SrY3Te3I2 in P3m1 by r2SCAN+rVV10 => magnetic moment per atom 0.0 μ_B/atom
orthorhombic HgThTeO6 in P2_12_12_1, orthorhombic by DFT (PBEsol) => magnetic moment per atom 0.0 μ_B/atom
tetragonal Mn3GeAs4 in I-42m, tetragonal by r2SCAN meta-GGA => magnetic moment per atom 1.6 μ_B/atom
AgCuSnTe3 in P21/m by r2SCAN+rVV10 => magnetic moment per atom 0.0 μ_B/atom
hexagonal NiHf3Se6 in P6_3cm, hexagonal by r2SCAN+rVV10 => magnetic moment per atom 0.0 μ_B/atom
trigonal Tm2CdO2Cl4 in P-3m1, trigonal by r2SCAN+D4 (remark: 4f moments left out) => magnetic moment per atom 0.0 μ_B/atom
triclinic La9Sc7O24 in P-1, triclinic by r2SCAN meta-GGA => magnetic moment per atom 0.0 μ_B/atom
monoclinic calcium monocarbide in C2/c, monoclinic by r2SCAN meta-GGA => magnetic moment per atom 0.0 μ_B/atom
monoclinic Rb2Si4O9 in P2_1/m, monoclinic by r2SCAN meta-GGA => magnetic moment per atom 0.0 μ_B/atom
cubic KBaHgSbO6 in F-43m, cubic by r2SCAN+rVV10 => magnetic moment per atom 0.0 μ_B/atom
hexagonal Ba3InN3 in P6_3/m, hexagonal by r2SCAN meta-GGA => magnetic moment per atom 0.0 μ_B/atom
orthorhombic Rb2HfO3 in Cmcm, orthorhombic by r2SCAN0 => magnetic moment per atom 0.0 μ_B/atom
monoclinic W5NiIr4 in P2_1/m, monoclinic by r2SCAN meta-GGA => magnetic moment per atom 0.0 μ_B/atom
tetragonal dihafnium silicide in I4/mcm, tetragonal by r2SCAN meta-GGA => magnetic moment per atom 0.0 μ_B/atom
triclinic HgHf2Zr3Ta2O16 in P1, triclinic by r2SCAN meta-GGA => magnetic moment per atom 0.0 μ_B/atom
orthorhombic Lu3HfN4 in Cmmm, orthorhombic by r2SCAN meta-GGA => magnetic moment per atom 0.0 μ_B/atom
hexagonal RuPt in P-6m2, hexagonal by DFT (PBEsol) => magnetic moment per atom 0.0 μ_B/atom
MgSn(BO3)2 in R-3 by r2SCAN meta-GGA => magnetic moment per atom 0.0 μ_B/atom
trigonal CsCoMn2O6 in P-31m, trigonal by r2SCAN+U (remark: the magnetic order is undecided) => magnetic moment per atom 0.6 μ_B/atom
Sr2MgCdSn4O12 in R3 by HSE06 hybrid DFT => magnetic moment per atom 0.0 μ_B/atom
cubic Ba3V2S8 in I-43d, cubic by r2SCAN meta-GGA => magnetic moment per atom 0.0 μ_B/atom
trigonal Ra2SiO4 in P-3m1, trigonal by r2SCAN meta-GGA => magnetic moment per atom 0.0 μ_B/atom
hexagonal ZrTa4N6 in P6_322, hexagonal by r2SCAN meta-GGA => magnetic moment per atom 0.0 μ_B/atom
monoclinic PtPHSe in Pc, monoclinic by r2SCAN meta-GGA => magnetic moment per atom 0.0 μ_B/atom
trigonal Sc3Mg7N2 in P-3m1, trigonal by r2SCAN meta-GGA (remark: the magnetic order is undecided) => magnetic moment per atom 0.0 μ_B/atom
La4Ge3 in I-43d by r2SCAN meta-GGA => magnetic moment per atom 0.0 μ_B/atom
Pb7Mn2Si6O21 in R3c by r2SCAN meta-GGA => magnetic moment per atom 0.0 μ_B/atom
rhombohedral NaNbO2 in R3m, rhombohedral by r2SCAN meta-GGA => magnetic moment per atom 0.0 μ_B/atom
tetragonal Zn2BeSe2Br2 in P-4m2, tetragonal by HSE06 hybrid DFT => magnetic moment per atom 0.0 μ_B/atom
tetragonal Co7Ni8Ga in I4/mmm, tetragonal by r2SCAN meta-GGA => magnetic moment per atom 1.1 μ_B/atom
monoclinic ZrIBr in Cm, monoclinic by r2SCAN meta-GGA => magnetic moment per atom 0.0 μ_B/atom
DyInI3Br in Pc by r2SCAN+rVV10 (remark: 4f moments left out) => magnetic moment per atom 0.0 μ_B/atom